r2SCAN gives an O atom (bonded to 1 In and 2 Zn; to 1 In and 3 Zn without the defect; 2.67 Å from the defect) at interstitial H (charge +1; as a hydroxyl; nearest metals Zn at 2.4 Å, Zn at 2.4 Å, Zn at 2.5 Å, Zn at 2.5 Å and In at 3.0 Å) in amorphous indium zinc oxide with an atomic In:Zn ratio of 1:3 (remark: such values missed their lab check; a learned potential made the glass; includes a lasting rearrangement of the glass; the sign means little, as η is near 1) a ¹⁷O quadrupolar coupling constant C_Q of -3.52 MHz and a ηQ of 0.95.